Q: What does Slack's formula on r2SCAN's elastic constants give for B2Li2Se5 (#67)?
A: The lattice thermal conductivity at 300 K from the Slack model is 0.1 W/m-K.

Q: What does HSE06, of the electrons alone, at long wavelengths give for cesium niobium molybdenum oxide (CsNbMoO6) (#74)?
A: The birefringence Δn is 0.080 and the optical refractive index is 2.294.

Task: estimate the DFT (r2SCAN) result for yttrium gallium aluminum silicide (Y2Ga2AlSi) (#187).
Answer: smallest unscreened plasma frequency for any polarisation direction 3.77 eV, free-carrier plasma frequency along the direction where it is highest 4.69 eV, √⟨v_F²⟩ 7.04 10⁵ m/s, ρλ product 18.4 10⁻¹⁶ Ω m², best-axis resistivity scaling figure of merit ρ_0 × λ 16.5 10⁻¹⁶ Ω m² and ρλ along the worst axis 23.6 10⁻¹⁶ Ω m²

Q: What does r2SCAN+rVV10 give for lithium vanadium molybdenum oxide (LiVMoO6) (#146)?
A: The heat of formation is -2.32 eV atom⁻¹.

Task: estimate the DFT (r2SCAN) result for magnesium titanium fluoride (MgTiF6) (#225).
Answer: volume per atom 14.2 A^3/atom

Task: estimate the at 1064 nm, r2SCAN carried to HSE06's gap by Miller's rule result for Rb2CdGeO4 (I-4) (wavelength: 1064).
Answer: d_eff (1064 nm, best phase-matching direction) 1.97 pm/V, phase-matched figure of merit d_eff²/n³ at 1064 nm 0.76 pm²/V², orientationally averaged second-order non-linear coefficient d for a 1064 nm pump 1.78 pm/V and largest second-harmonic d coefficient for all-parallel polarisations at a fundamental wavelength of 1064 nm 2.44 pm/V

Q: What does DFT (r2SCAN) give for hafnium tantalum boride (HfTaB3) (#63)?
A: The volume per atom is 10.4 A^3/atom.

Task: estimate the DFT (r2SCAN) result for GaGe4InLi3Pd3 (#55).
Answer: crystal density 6.94 g/cm³, signed distance to the hull of all other phases (positive above) 53 meV/atom, cohesive energy 3.56 eV atom⁻¹ and DOS at E_F 0.27 per eV per atom